Simulation summary

Q: What does r2SCAN+rVV10 give for the reaction Ti-O + H2 → Ti-H + H-O of one molecule with one Ti-O bond in SrTiO3 in non-crystalline form (at one 1.84 Å bond picked for a low product, with the attacked Ti bonded to 5 O, and the leaving O to 1 Ti and 4 Sr at angles of 89°, 95°, 105° and 159° to the bond) (remark: a learned potential made the glass; other bonds change too; reducing the cations instead may be far more favourable; the attacked bond doesn't fully break)?
A: The zero-point correction to the transition-state energy (relative to the free gas and the empty glass) is 0.14 eV and the zero-point correction to the reaction energy (from the free gas and the empty glass) is 0.21 eV.